Computed values

SrAl4 (space group #139), Y at the Sr position, 1 in 5; DFT (r2SCAN); energy of substitution: 0.22 eV
Co2PtAl (space group I4/mmm), (100) surface, 7.3 Å film; DFT (PBEsol); surface energy per unit area: 2.39 J/m²
ordered Hg0.5Zn0.5Te (space group #156), Ga at the Zn position, 11.1% Ga; DFT (PBE); calculated HOMO-LUMO energy gap ΔEHL: 0.000 eV
PbF2, film with its surfaces parallel to the (001) planes, about 8 Å thick, with Sr for the outermost Pb; hybrid DFT (HSE06); CBM depth below vacuum: 1.40 eV
Fe5Co4Ni(110) (space group #123), 5.9 Å film; WC; E_vac − EF: 4.67 eV
ordered Ga0.5Al0.5P0.5Sb0.5(11-20) (space group #160), 8.2 Å film; DFT (PBE); CBM depth below vacuum: 4.09 eV
NaTlGa2Te4 (space group I422); WC; atomic volume: 28.4 A^3/atom
ordered GaSe0.25S0.75 (space group #8), two-dimensional crystal, 1 layer; PBEsol+D3; calculated E_gap: 2.54 eV
TiCo2Mn (space group Fm-3m), neutral Ti vacancy, 32-atom cell; DFT-LDA; mean radial shift ⟨Δr⟩ of the defect's first neighbours (negative if inward): -0.046 angstrom; largest displacement of a host atom: 0.046 angstrom
face-centered cubic Pd; PET-OMAD-S (machine-learned potential); bulk modulus K: 206 GPa [experiment: bulk modulus 180.8 GPa (300 K)]
ordered Hf0.5Zr0.25Ti0.25O2 (space group #82), neutral vacant O site (4-fold site), 24-atom cell, from the pure elements; DFT (PBEsol); defect formation energy: 5.79 eV
PbSn3O4 (space group #99), Ga at the Sn position (site 3 of 3), 16.7% Ga; PBE+D3(BJ); calculated HOMO-LUMO energy gap ΔEHL: 0.000 eV
TaW3Ag(010) (space group #8), 9.1 Å film; PET-OMAD-S (machine-learned potential); surface energy per unit area: 2.57 J/m²
NiAs-type NiTe (space group #194), under +0.5% of biaxial strain in the (0001) plane; DFT (PBEsol); near-Fermi-level density of states (DOS, window half-width ≈ 0.4 eV): 0.621 states/eV per atom
CdZn2SeTe2 (space group P3m1), (11-20) surface, 8.5 Å film; DFT (PBEsol); valence band maximum below the vacuum level: 5.39 eV
Na4FeO4 (space group #2), Mg at the Na position (site 3 of 4), 6.25% Mg; DFT-LDA; net magnetic moment of the simulation cell (spin only): 17 μ_B; largest local spin magnetic moment μ_spin: 3.894 μ_B
ordered Si0.5Ge0.5(100) (space group #119), 5.9 Å film, hydrogen-capped; PBE0@PBE; calculated smallest direct gap: 2.780 eV
HfMoO5(100) (space group #31), 9.6 Å film; DFT (PBE) (remark: doubtful: it includes the strain energy of another functional's geometry); surface energy per unit area: 0.16 J/m²
Ta3Nb3As5P (space group #8); DFT (r2SCAN); ρ: 9.868 g/cm^3; average distance from each atom to its closest neighbor: 2.588 angstrom; length of lattice vector a: 12.20 angstrom; lattice parameter b: 3.419 angstrom; cell parameter along the c axis: 10.32 angstrom; conventional unit-cell parameter β: 106.4 degrees
PdNiGeSi(001) (space group #11), 6.0 Å film; DFT (PBE) (remark: doubtful: it includes the strain energy of another functional's geometry); surface energy per unit area: 1.20 J/m²
ordered Mg0.6Zn0.4O (space group #12); DFT (PBE); atomic volume: 9.8 A^3/atom
PtNiSi2 (space group #31), In at the Si position (site 2 of 2), 12.5% In; DFT (PBE); near-Fermi-level density of states (DOS, window half-width ≈ 0.4 eV): 0.290 states/eV per atom
In4SnS8 (space group #160), Sb at the S position (next to 2 In and 1 Sn), 1 in 16; PBE0 (remark: doubtful: the moment doesn't fit the electron count, so bands are partly filled on this k-mesh); calculated HOMO-LUMO energy gap ΔEHL: 0.000 eV; net magnetic moment of the simulation cell (spin only): 0.751 μ_B; largest local spin magnetic moment μ_spin: 0.203 μ_B
alpha-Zr(0001) (space group #194), 7.8 Å film; DFT (PBE); near-Fermi-level density of states (DOS, window half-width ≈ 0.2 eV): 1.761 states/eV per atom